3C-carborundum, silver at an interstitial site by DFT-r2SCAN → Bader charge of the Ag atom in charge state +1 0.00 e
α-GeTe (R3m), interstitial Ag by r²SCAN+rVV10 → Bader charge of the Ag atom in charge state +1 0.10 e, Bader charge of the Ag atom in charge state -1 0.03 e
bixbyite In2O3 (Ia-3), Ag on In's site, on the 24d site with 6 O neighbours at a mean 2.19 Å by DFT-r2SCAN → Bader charge of the Ag atom in charge state +2 1.47 e, Bader charge of the Ag atom in charge state +1 1.34 e, Bader charge of the Ag atom in charge state 0 1.21 e, Bader charge of the Ag atom in charge state -1 0.99 e
zinc blende GeSi, substitutional silver impurity at the silicon site by DFT-r2SCAN → Bader charge of the Ag atom in charge state 0 -0.23 e, Bader charge of the Ag atom in charge state -1 -0.28 e, Bader charge of the Ag atom in charge state -2 -0.31 e